Calculated properties

At the r²SCAN shifted to the HSE06 gap level, azurite Cu3(CO3)2(OH)2 shows a direct optical absorption onset E_onset at 1 μm⁻¹ of 3.99 eV, a calculated absorption onset relative to the band gap of 0.14 eV, a direct optical absorption onset E_onset at 10 μm⁻¹ of 4.09 eV, a direct absorption coefficient at 589 nm of 0.00 per μm and an ideal solar cell efficiency η (thickness L = 0.5 μm, direct absorption) of 0.0 %.
According to r²SCAN+rVV10, rhombohedral K4HgAs2 (space group R-3m) has an E(VB) − E(VB−1) of 0.00 eV.